DFT results

Calculations on CaZn (space group Cmcm) with r2SCAN+rVV10 yield a spin polarisation of the current, negative for the minority spin of 0.0 %, a root-mean-square Fermi velocity of 5.81 10⁵ m/s, a lowest plasma frequency of any direction of 3.74 eV, a resistivity times mean free path of 12.1 10⁻¹⁶ Ω m², a resistivity times mean free path, along the best axis of 8.2 10⁻¹⁶ Ω m² and a resistivity times mean free path, along the worst axis of 20.2 10⁻¹⁶ Ω m².
Calculations on V2Ni2Al (space group I4/mmm) with DFT (PBE) yield a spin polarisation of the current, negative for the minority spin of -6 %.
With r2SCAN meta-GGA, we obtain for Cu3Se2S (space group Amm2) a spin polarisation of the current, negative for the minority spin of 0.0 %.
Calculations on La2Au2Cd (space group P4/mbm) with r2SCAN+rVV10 yield a spin polarisation of the current, negative for the minority spin of 0.0 %, a root-mean-square Fermi velocity of 4.40 10⁵ m/s, a lowest plasma frequency of any direction of 3.79 eV, a resistivity times mean free path of 15.3 10⁻¹⁶ Ω m², a resistivity times mean free path, along the best axis of 14.0 10⁻¹⁶ Ω m² and a resistivity times mean free path, along the worst axis of 16.0 10⁻¹⁶ Ω m².
Calculations on HfTa2Te2 (space group I4mm) with r2SCAN+rVV10 yield a spin polarisation of the current, negative for the minority spin of 0.0 %, a root-mean-square Fermi velocity of 4.53 10⁵ m/s, a lowest plasma frequency of any direction of 0.92 eV, a resistivity times mean free path of 35.3 10⁻¹⁶ Ω m², a resistivity times mean free path, along the best axis of 24.8 10⁻¹⁶ Ω m² and a resistivity times mean free path, along the worst axis of 222.6 10⁻¹⁶ Ω m².
With r2SCAN meta-GGA, we obtain for Sr2PbN (space group Cmcm) a spin polarisation of the current, negative for the minority spin of 0.0 %, a lowest plasma frequency of any direction of 0.61 eV, a highest plasma frequency in r2SCAN of 5.67 eV, a resistivity times mean free path of 33.1 10⁻¹⁶ Ω m², a resistivity times mean free path, along the best axis of 15.9 10⁻¹⁶ Ω m² and a resistivity times mean free path, along the worst axis of 612.8 10⁻¹⁶ Ω m².
Calculations on Ni6HgIn5 (space group Pmm2) with r2SCAN+rVV10 yield a spin polarisation of the current, negative for the minority spin of 0.0 %, a root-mean-square Fermi velocity of 6.17 10⁵ m/s, a lowest plasma frequency of any direction of 2.45 eV, a resistivity times mean free path of 15.2 10⁻¹⁶ Ω m², a resistivity times mean free path, along the best axis of 6.9 10⁻¹⁶ Ω m² and a resistivity times mean free path, along the worst axis of 41.7 10⁻¹⁶ Ω m².
With r2SCAN meta-GGA, we obtain for Hf3Sb (space group I-4) a spin polarisation of the current, negative for the minority spin of 0.0 %, a lowest plasma frequency of any direction of 1.17 eV, a highest plasma frequency of any direction of 1.88 eV, a resistivity times mean free path of 46.2 10⁻¹⁶ Ω m², a resistivity times mean free path, along the best axis of 29.8 10⁻¹⁶ Ω m² and a resistivity times mean free path, along the worst axis of 63.7 10⁻¹⁶ Ω m².
Calculations on 1T-tantalum disulfide with r2SCAN meta-GGA yield a spin polarisation of the current, negative for the minority spin of 0.0 %, a lowest plasma frequency of any direction of 2.09 eV, a highest plasma frequency of any direction of 5.70 eV, a resistivity times mean free path of 13.4 10⁻¹⁶ Ω m², a resistivity times mean free path, along the best axis of 9.7 10⁻¹⁶ Ω m² and a resistivity times mean free path, along the worst axis of 57.2 10⁻¹⁶ Ω m².
With r2SCAN+rVV10, we obtain for D022 NbPd3 a spin polarisation of the current, negative for the minority spin of 0.0 %, a root-mean-square Fermi velocity of 5.18 10⁵ m/s, a lowest plasma frequency of any direction of 3.67 eV, a resistivity times mean free path of 13.3 10⁻¹⁶ Ω m², a resistivity times mean free path, along the best axis of 11.6 10⁻¹⁶ Ω m² and a resistivity times mean free path, along the worst axis of 19.2 10⁻¹⁶ Ω m².
With DFT (PBE), we obtain for Fe3Rh2Ga (space group P-3m1) a spin polarisation of the current, negative for the minority spin of 78 % and an excess of the majority spin's squared plasma frequency over the minority's of 12.3 eV².
Calculations on Hf2GeSiTe2 (space group P-4m2) with r2SCAN+rVV10 yield a spin polarisation of the current, negative for the minority spin of 0.0 %.